{"compound": "CoPdNi2", "space_group": "P-6m2", "system": "(11-20) surface, 5.1 Å film", "method": "vdW-DF-C09", "net magnetization [μB/atom]": 0.87}
{"compound": "RhCo4Al5(101) surface", "space_group": "#123", "system": "d_slab = 11.2 Å", "method": "HSE06", "net magnetization [μB/atom]": 0.39}
{"compound": "Co(0001) surface", "space_group": "#166", "system": "d_slab = 6.7 Å", "method": "LDA", "net magnetization [μB/atom]": 1.69}
{"compound": "RbNiBr3(10-10) surface", "space_group": "#194", "system": "d_slab = 6.3 Å", "method": "r2SCAN", "remark": "not the ground state", "net magnetization [μB/atom]": 0.40}